DFT results

crystal; system; functional; remark; result
monoclinic HfO2; Lu_Hf–Li_i, charge-state-specific ground-state geometry; DD-r2SCAN; "the supercell may bias an open shell's anisotropy; not checked against measurements"; "slope of the formation energy with tensile biaxial strain in the (001) plane (charge +1, Fermi level at the valence band top) -157 meV/%; slope of the formation energy with tensile strain under uniaxial stress along [100] (charge +1, Fermi level at the valence band top) -61 meV/%"
β-Ga2O3; Li_Ga–Zn_Ga, charge-state-specific ground-state geometry; r2SCAN; "the supercell may bias an open shell's anisotropy; not checked against measurements"; "slope of the formation energy with tensile biaxial strain in the (001) plane (charge 0) -230 meV/%; slope of the formation energy with tensile strain under uniaxial stress along [100] (charge 0) -150 meV/%"
tetragonal rutile SnO2; Zn_Sn–H_i, charge-state-specific ground-state geometry; DD-r2SCAN; "the supercell may bias an open shell's anisotropy; not checked against measurements"; "slope of the formation energy with tensile biaxial strain in the (001) plane (charge 0) -97 meV/%; slope of the formation energy with tensile strain under uniaxial stress along [100] (charge 0, minimum over orientations) -25 meV/%; slope of the formation energy with tensile strain under uniaxial stress along [100] (charge 0, maximum over orientations) -14 meV/%"